Simulation summary

Task: estimate the PBE0-D3(BJ)//ωB97X-D3(BJ) result for the gas-phase dissociative ionization e⁻ + WO(NMe2) → W(NMe2) + O⁺ + 2 e⁻ (remark: not checked against measurements).
Answer: thermochemical threshold energy at 0 K 21.20 eV

Task: estimate the rev-vdW-DF2 result for single Re atom on free-standing monolayer 1H-TaS$_{2}$ with a single Ta vacancy (adsorption minimum, periodically repeated 47-atom sheet).
Answer: work function (on the atom's side) 5.78 eV

Q: What does RPBE give for 2-atom aluminum cluster on the (110) surface of tantalum (most stable cluster geometry obtained, surface reaction not included) (remark: the same calculation in r2SCAN+rVV10 missed its lab check)?
A: The binding energy per atom against isolated adatoms (positive if bound) is 0.16 eV, the energy to detach one atom as an isolated adatom is 0.32 eV, the energy per atom relative to the bulk metal is -0.30 eV and the binding energy per atom against free atoms (positive if bound) is 3.46 eV.

Q: What does r2SCAN+rVV10 give for the reaction 1/2 F2(g) → F(surface) on initially unpassivated NiAl(110) with fluorine adsorbed to an areal density of 13.0 atoms/nm² (0.92 nm^2 surface supercell) (remark: this method missed its lab check; a rebuilt layer, which a real surface needn't reach)?
A: The mean reaction energy (from zero up to this coverage) is -4.48 eV and the mean reaction energy (from 8.7 per nm² up to this coverage) is -4.71 eV.

Task: estimate the RPBE on rescaled rev-vdW-DF2 geometries result for Mo_Sc in ScSi(010) (Sc termination, depth 2.6 Å) (axes c < a < b) (remark: the same calculation in rev-vdW-DF2 missed its lab check on pure metals; run without spin, though it may be magnetic).
Answer: substitution energy (Mo taken from solid Mo, Sc returned to solid Sc) 1.61 eV

Q: What does r2SCAN molecular dynamics give for a recoiling N atom in AlN (P63mc) (wurtzite structure, bonded to 4 Al, 192-atom cell at 0 K, kicked about 3° off [11-20], 38° from pointing at a bonded neighbour, on a line that passes 0.2 Å from the N atom 3.1 Å ahead) (remark: not checked against measurements; from the kinematics of one head-on collision with a free atom)?
A: The minimum H ion energy to give the threshold recoil (for any lasting damage) is 78.6 eV, the minimum He ion energy to give the threshold recoil (for any lasting damage) is 28.5 eV, the minimum B ion energy to give the threshold recoil (for any lasting damage) is 20.0 eV, the minimum F ion energy to give the threshold recoil (for any lasting damage) is 20.2 eV, the minimum Ar ion energy to give the threshold recoil (for any lasting damage) is 25.6 eV and the minimum As ion energy to give the threshold recoil (for any lasting damage) is 37.1 eV.

Task: estimate the r2SCAN+rVV10 result for MeNH2 adsorbed on α-quartz SiO2(0001) with 9.7 geminal silanols per nm² (molecular adsorption, coverage 0.70 nm⁻²).
Answer: deformation energy of the surface 0.50 eV, deformation energy of the adsorbate 0.01 eV, interaction energy of the deformed adsorbate and surface -1.25 eV and nonlocal dispersion term of the adsorption energy -0.15 eV

Task: estimate the ωB97X-D3(BJ) result for gaseous GeH2Et (name: ethyldihydridogermanium).
Answer: Ge-H distance (center to ligand) 1.546 Å, Ge-C distance (center to ligand) 1.965 Å, C-Ge-H angle 110 degrees and H-Ge-H angle 109 degrees